Calculated properties

dielectric-dependent range-separated hybrid r2SCAN gives nitrogen ad-atom on a free-standing GaS sheet one layer thick (remark: the same atoms are lower as another defect; such values missed their lab check) a (+/0) donor level above the valence band of 0.83 eV, a (+/0) donor level below the conduction band of 3.47 eV, an absolute (+1/0) transition level (vacuum level = 0) of -6.51 eV, a (0/−) acceptor level above the valence band of 2.77 eV, a (0/−) acceptor level below the conduction band of 1.52 eV and an absolute (0/-1) transition level (vacuum level = 0) of -4.57 eV.
r2SCAN meta-GGA predicts that an O vacancy near the interface of m-ZrO2(001) on a-SiO2 (0.6 Å into the amorphous SiO2 from interface 2, at a site bonded to 1 Si + 1 Zr, Fermi level at the VBM of monoclinic ZrO2, against O2 molecules) (remark: one site in one model; not checked against measurements) has a ΔH_f (q = +1) of 3.14 eV, a ΔH_f (q = 0) of 5.69 eV and a ΔH_f (q = -1) of 9.84 eV.